Calculated properties

Ru_6 adsorbed on Cl-covered α-cristobalite SiO2(101) (4.9 Cl/nm²), most stable 3D or vertical isomer
functional: r²SCAN+rVV10
remark: may include a change of the surface itself; the program warned about an electronic state
r_min(Ru-Ru) within the cluster: 2.36 Å
closest contact with a surface O atom: 2.16 Å
net Bader charge of the cluster: 0.51 e
net Hirshfeld spin moment of the cluster: 7.8 μB
cluster/support interaction energy with the isolated cluster kept at its adsorbed geometry (positive for attraction): 2.53 eV